Relaxed structures from a DFT study of Mo(PhEt)2 adsorbed on Mo(321) precovered with 5.4 CO per nm²

They can include metastable forms and reference structures, such as a clean host or a free molecule. Learned potentials proposed many of the starting structures, and made any amorphous part.

A slab (C25H20Mo100O9), relaxed in rev-vdW-DF2 with the first 45 atoms held:
154
Lattice="13.6343 0 0 -5.9991 12.2436 0 0 0 27.5" pbc="T T F"
Mo 0 0 6
Mo 2.363 1.36 6
Mo 4.727 2.721 6
Mo 7.09 4.081 6
Mo 9.453 5.442 6
Mo -1.818 6.802 6
Mo 0.545 8.162 6
Mo 2.909 9.523 6
Mo 5.272 10.883 6
Mo 9.271 0.291 6.841
Mo 11.635 1.652 6.841
Mo 0.364 3.012 6.841
Mo 2.727 4.373 6.841
Mo 5.09 5.733 6.841
Mo 7.453 7.093 6.841
Mo -3.818 8.454 6.841
Mo -1.454 9.814 6.841
Mo 0.909 11.175 6.841
Mo 4.908 0.583 7.683
Mo 7.272 1.943 7.683
Mo 9.635 3.304 7.683
Mo -1.636 4.664 7.683
Mo 0.727 6.025 7.683
Mo 3.09 7.385 7.683
Mo 5.454 8.745 7.683
Mo 7.817 10.106 7.683
Mo -3.454 11.466 7.683
Mo 0.545 0.875 8.525
Mo 2.909 2.235 8.525
Mo 5.272 3.595 8.525
Mo 7.635 4.956 8.525
Mo 9.998 6.316 8.525
Mo -1.272 7.677 8.525
Mo 1.091 9.037 8.525
Mo 3.454 10.397 8.525
Mo 5.817 11.758 8.525
Mo 9.817 1.166 9.366
Mo 12.18 2.526 9.366
Mo 0.909 3.887 9.366
Mo 3.272 5.247 9.366
Mo 5.636 6.608 9.366
Mo 7.999 7.968 9.366
Mo -3.272 9.328 9.366
Mo -0.909 10.689 9.366
Mo 1.454 12.049 9.366
Mo 3.627 8.246 10.146
Mo 3.099 0.096 10.219
Mo 5.466 1.468 10.193
Mo 7.807 2.82 10.227
Mo 10.181 4.176 10.22
Mo -1.098 5.543 10.181
Mo 1.268 6.903 10.215
Mo 6.016 9.63 10.191
Mo -5.257 10.988 10.201
Mo 3.487 3.113 11.038
Mo 1.651 9.951 11.026
Mo 4.002 11.312 11.012
Mo 12.366 0.407 11.055
Mo 1.1 1.772 11.095
Mo 5.835 4.5 11.089
Mo 8.222 5.859 11.077
Mo -3.082 7.229 11.052
Mo -0.717 8.604 11.059
Mo 8.067 0.69 11.907
Mo 10.395 2.049 11.893
Mo -0.881 3.394 11.93
Mo 1.497 4.796 11.897
Mo 3.816 6.128 11.904
Mo 6.207 7.471 11.892
Mo 8.558 8.85 11.907
Mo -2.715 10.225 11.905
Mo -0.357 11.642 11.919
Mo 4.173 9.104 12.57
Mo 8.414 3.708 12.75
Mo 10.807 5.117 12.719
Mo -0.548 6.407 12.697
Mo 1.846 7.79 12.734
Mo 6.556 10.533 12.654
Mo -4.719 11.83 12.718
Mo 3.643 1.035 12.767
Mo 6.037 2.386 12.865
Mo 1.675 2.65 13.548
Mo 6.326 5.429 13.511
Mo -0.139 9.407 13.53
Mo 3.944 4.108 13.591
Mo 8.776 6.623 13.61
Mo -2.527 8.115 13.639
Mo 2.232 10.758 13.587
Mo 12.962 1.125 13.686
Mo 4.607 12.101 13.678
Mo -0.312 4.171 14.243
Mo 6.216 0.075 14.264
Mo 10.82 3.057 14.319
Mo 6.6 8.333 14.326
Mo 8.582 1.478 14.372
Mo 4.274 7.025 14.41
Mo -4.653 9.715 14.37
C 4.643 10.026 14.355
Mo -2.22 11.178 14.438
C 9.566 4.667 14.541
Mo 1.721 5.842 14.484
C 0.081 7.549 14.467
C 6.611 2.638 14.747
Mo 1.674 0.44 15.124
C 3.651 5.038 15.289
O 8.982 5.445 15.375
O 4.883 9.218 15.385
C 1.475 10.326 15.408
C 6.527 6.752 15.6
O 0.46 7.04 15.609
C -3.111 7.912 15.555
C 11.811 0.184 15.705
C 12.89 1.169 15.858
O 7.011 2.651 15.904
C 10.403 0.55 15.968
H 4.277 2.117 16
C -1.184 2.589 15.961
H 6.082 11.413 15.997
O 3.287 5.929 16.144
C 7.893 9.598 16.066
C -1.223 12.231 16.212
C 3.873 1.144 16.29
H -0.366 3.279 16.298
C 10.115 1.933 16.367
H 5.84 0.195 16.472
C 11.149 2.912 16.519
O 6.522 5.944 16.467
O 1.283 10.075 16.546
H 3.816 12.012 16.464
H 0.057 0.864 16.576
C -1.767 10.958 16.65
O -3.202 7.691 16.704
H -1.115 10.105 16.845
H 9.187 2.133 16.914
H 2.201 3.226 16.935
H -2.082 4.965 17.017
C -3.132 10.92 17.024
C 2.691 1.138 17.068
O 7.476 9.631 17.166
H -3.556 9.957 17.304
C -3.877 12.095 17.343
C 10.978 4.111 17.419
H 9.925 4.428 17.42
C 2.18 2.417 17.687
H 1.129 2.287 17.998
H -4.763 11.99 17.973
H 4.07 3.016 18.595
C 11.443 3.8 18.849
C 3.029 2.83 18.898
H -1.126 3.518 18.871
H 10.865 2.97 19.281
H 2.637 3.755 19.345
H 11.315 4.681 19.493
H 3.029 2.045 19.668

A slab (C25H20Mo100O9), relaxed in rev-vdW-DF2 with the first 45 atoms held:
154
Lattice="13.6343 0 0 -5.9991 12.2436 0 0 0 27.5" pbc="T T F"
Mo 0 0 6
Mo 2.363 1.36 6
Mo 4.727 2.721 6
Mo 7.09 4.081 6
Mo 9.453 5.442 6
Mo -1.818 6.802 6
Mo 0.545 8.162 6
Mo 2.909 9.523 6
Mo 5.272 10.883 6
Mo 9.271 0.291 6.841
Mo 11.635 1.652 6.841
Mo 0.364 3.012 6.841
Mo 2.727 4.373 6.841
Mo 5.09 5.733 6.841
Mo 7.453 7.093 6.841
Mo -3.818 8.454 6.841
Mo -1.454 9.814 6.841
Mo 0.909 11.175 6.841
Mo 4.908 0.583 7.683
Mo 7.272 1.943 7.683
Mo 9.635 3.304 7.683
Mo -1.636 4.664 7.683
Mo 0.727 6.025 7.683
Mo 3.09 7.385 7.683
Mo 5.454 8.745 7.683
Mo 7.817 10.106 7.683
Mo -3.454 11.466 7.683
Mo 0.545 0.875 8.525
Mo 2.909 2.235 8.525
Mo 5.272 3.595 8.525
Mo 7.635 4.956 8.525
Mo 9.998 6.316 8.525
Mo -1.272 7.677 8.525
Mo 1.091 9.037 8.525
Mo 3.454 10.397 8.525
Mo 5.817 11.758 8.525
Mo 9.817 1.166 9.366
Mo 12.18 2.526 9.366
Mo 0.909 3.887 9.366
Mo 3.272 5.247 9.366
Mo 5.636 6.608 9.366
Mo 7.999 7.968 9.366
Mo -3.272 9.328 9.366
Mo -0.909 10.689 9.366
Mo 1.454 12.049 9.366
Mo 3.622 8.241 10.131
Mo 3.097 0.097 10.216
Mo 5.463 1.467 10.197
Mo 7.812 2.821 10.219
Mo 10.187 4.171 10.209
Mo -1.087 5.538 10.172
Mo 1.268 6.903 10.217
Mo 6.012 9.629 10.199
Mo -5.267 10.986 10.214
Mo 3.473 3.113 11.023
Mo 1.658 9.963 11.021
Mo 4.02 11.32 11.018
Mo 12.364 0.411 11.074
Mo 1.096 1.768 11.099
Mo 5.832 4.507 11.101
Mo 8.204 5.864 11.055
Mo -3.088 7.223 11.07
Mo -0.71 8.598 11.054
Mo 8.078 0.715 11.899
Mo 10.407 2.042 11.928
Mo 1.482 4.792 11.903
Mo 3.815 6.127 11.907
Mo 6.203 7.499 11.886
Mo 8.586 8.865 11.876
Mo -2.705 10.217 11.902
Mo -0.358 11.632 11.9
Mo -0.904 3.392 11.957
Mo 4.152 9.112 12.545
Mo 8.433 3.723 12.71
Mo 10.843 5.1 12.702
Mo -0.547 6.403 12.699
Mo 1.84 7.794 12.731
Mo 6.563 10.496 12.734
Mo -4.701 11.822 12.719
Mo 3.66 1.036 12.778
Mo 5.997 2.345 12.765
Mo 1.668 2.637 13.547
Mo -0.122 9.404 13.515
Mo 3.897 4.079 13.581
Mo 6.315 5.294 13.593
Mo 8.707 6.657 13.622
Mo -2.481 8.124 13.643
Mo 2.251 10.803 13.595
Mo 12.96 1.158 13.701
Mo 4.625 12.09 13.729
Mo 6.223 0.1 14.238
Mo 6.591 8.421 14.236
Mo -0.321 4.14 14.268
C 4.65 9.955 14.345
Mo 8.437 1.649 14.387
C 6.932 3.337 14.418
Mo 4.295 7.065 14.378
Mo -4.602 9.703 14.363
Mo -2.186 11.168 14.441
Mo 10.778 2.97 14.488
C 9.623 4.939 14.456
Mo 1.737 5.848 14.478
C 0.08 7.539 14.469
Mo 1.719 0.424 15.129
C 3.738 5.086 15.264
C 7.761 6.49 15.393
O 4.884 9.131 15.39
C 1.527 10.326 15.413
C -3.092 7.84 15.548
O 7.297 2.906 15.604
O 9.711 4.458 15.615
O 0.473 7.037 15.611
C 5.956 12.154 15.771
C 13.012 0.923 15.851
H 6.277 11.128 15.915
H 4.343 2.102 15.964
C -1.1 2.313 16.04
C 10.582 0.201 16.06
O 3.373 5.983 16.119
C 8.001 9.531 16.074
C -1.153 12.221 16.188
C 3.94 1.13 16.263
H 5.916 0.2 16.43
C 10.212 1.565 16.411
H -0.309 3.024 16.369
H 3.967 11.63 16.446
H 0.21 0.624 16.546
O 7.435 6.297 16.509
O 1.342 10.061 16.547
C 11.239 2.549 16.635
C -1.681 10.946 16.644
O -3.161 7.584 16.692
H -1.022 10.095 16.822
H 2.277 3.209 16.922
H 9.271 1.722 16.956
C -3.035 10.9 17.046
C 2.766 1.121 17.055
O 7.581 9.447 17.171
H -3.449 9.936 17.34
H -1.998 4.524 17.402
C -3.784 12.076 17.356
C 2.25 2.399 17.672
C 11.11 3.602 17.707
H 10.055 3.879 17.837
H 1.198 2.266 17.976
H -4.648 11.977 18.017
H 4.131 2.999 18.599
H -0.881 2.844 18.949
C 3.088 2.808 18.892
C 11.681 3.081 19.034
H 2.689 3.729 19.341
H 11.16 2.168 19.358
H 3.086 2.019 19.658
H 11.566 3.838 19.822

A slab (C25H20Mo100O9), relaxed in rev-vdW-DF2 with the first 45 atoms held:
154
Lattice="13.6343 0 0 -5.9991 12.2436 0 0 0 27.5" pbc="T T F"
Mo 0 0 6
Mo 2.363 1.36 6
Mo 4.727 2.721 6
Mo 7.09 4.081 6
Mo 9.453 5.442 6
Mo -1.818 6.802 6
Mo 0.545 8.162 6
Mo 2.909 9.523 6
Mo 5.272 10.883 6
Mo 9.271 0.291 6.841
Mo 11.635 1.652 6.841
Mo 0.364 3.012 6.841
Mo 2.727 4.373 6.841
Mo 5.09 5.733 6.841
Mo 7.453 7.093 6.841
Mo -3.818 8.454 6.841
Mo -1.454 9.814 6.841
Mo 0.909 11.175 6.841
Mo 4.908 0.583 7.683
Mo 7.272 1.943 7.683
Mo 9.635 3.304 7.683
Mo -1.636 4.664 7.683
Mo 0.727 6.025 7.683
Mo 3.09 7.385 7.683
Mo 5.454 8.745 7.683
Mo 7.817 10.106 7.683
Mo -3.454 11.466 7.683
Mo 0.545 0.875 8.525
Mo 2.909 2.235 8.525
Mo 5.272 3.595 8.525
Mo 7.635 4.956 8.525
Mo 9.998 6.316 8.525
Mo -1.272 7.677 8.525
Mo 1.091 9.037 8.525
Mo 3.454 10.397 8.525
Mo 5.817 11.758 8.525
Mo 9.817 1.166 9.366
Mo 12.18 2.526 9.366
Mo 0.909 3.887 9.366
Mo 3.272 5.247 9.366
Mo 5.636 6.608 9.366
Mo 7.999 7.968 9.366
Mo -3.272 9.328 9.366
Mo -0.909 10.689 9.366
Mo 1.454 12.049 9.366
Mo 3.097 0.096 10.216
Mo 5.462 1.468 10.188
Mo 7.8 2.808 10.195
Mo 10.185 4.183 10.215
Mo -1.097 5.547 10.186
Mo 1.278 6.901 10.228
Mo 3.636 8.248 10.165
Mo 6.005 9.627 10.196
Mo -5.261 10.992 10.195
Mo 12.37 0.413 11.041
Mo 3.485 3.114 11.029
Mo -3.071 7.238 11.037
Mo 1.659 9.944 11.039
Mo 4.001 11.306 11.021
Mo 1.097 1.778 11.092
Mo 5.835 4.508 11.104
Mo 8.21 5.875 11.073
Mo -0.713 8.602 11.064
Mo 8.055 0.683 11.895
Mo 10.395 2.049 11.888
Mo -0.897 3.407 11.934
Mo 1.489 4.795 11.902
Mo 3.839 6.118 11.921
Mo 6.199 7.473 11.921
Mo 8.555 8.872 11.901
Mo -2.715 10.224 11.904
Mo -0.357 11.635 11.912
Mo 8.403 3.671 12.643
Mo 4.181 9.11 12.646
Mo 6.568 10.56 12.637
Mo -0.555 6.412 12.705
Mo -4.721 11.847 12.714
Mo 3.631 1.026 12.76
Mo 6.032 2.374 12.844
Mo 10.787 5.142 12.756
Mo 1.854 7.784 12.753
Mo 1.67 2.651 13.545
Mo 8.774 6.684 13.513
Mo -0.141 9.394 13.533
Mo 3.956 4.062 13.567
Mo -2.539 8.113 13.648
Mo 2.227 10.768 13.592
Mo 4.613 12.159 13.643
Mo 12.96 1.148 13.689
Mo 6.412 5.448 13.667
Mo -0.347 4.17 14.248
Mo 6.205 0.068 14.257
Mo 10.753 3.095 14.323
Mo 4.298 6.855 14.345
Mo 8.552 1.496 14.367
C 9.297 4.574 14.393
Mo 6.566 8.443 14.378
Mo -4.675 9.727 14.371
C 4.76 10.096 14.394
Mo -2.218 11.174 14.428
Mo 1.683 5.789 14.495
C 0.126 7.547 14.478
C 6.567 2.641 14.726
Mo 1.66 0.447 15.116
O 8.361 5.256 15.062
C 3.599 4.906 15.287
C 1.465 10.347 15.415
C -3.26 7.78 15.499
O 5.094 9.591 15.534
O 0.488 7.042 15.627
C 11.81 0.241 15.688
C 6.313 6.981 15.776
C 12.859 1.25 15.863
O 7.017 2.634 15.87
C 10.391 0.571 15.952
H 4.246 2.114 16.024
C -1.247 2.657 15.975
H 6.098 11.474 15.98
O 3.27 5.815 16.128
C 7.941 9.575 16.113
C -1.233 12.231 16.21
C 3.851 1.134 16.302
H -0.452 3.366 16.328
C 10.065 1.937 16.365
H 3.821 12.009 16.429
H 5.829 0.207 16.467
C 11.068 2.951 16.513
H 0.033 0.956 16.576
O -3.424 7.482 16.626
O 1.278 10.098 16.553
C -1.757 10.95 16.645
O 6.334 6.338 16.766
H -1.093 10.105 16.831
H 9.133 2.108 16.915
H 2.128 3.18 16.965
H -2.209 5.014 16.989
C -3.119 10.886 17.017
C 2.669 1.102 17.078
O 7.595 9.591 17.236
H 9.781 4.469 17.314
H -3.524 9.914 17.295
C -3.888 12.05 17.33
C 10.838 4.165 17.38
C 2.141 2.368 17.713
H -4.781 11.929 17.948
H 1.1 2.212 18.044
H 4.032 3.013 18.588
C 11.226 3.893 18.839
C 3.003 2.796 18.91
H -1.344 3.622 18.924
H 10.632 3.069 19.261
H 2.595 3.705 19.372
H 11.056 4.788 19.454
H 3.041 2.005 19.673
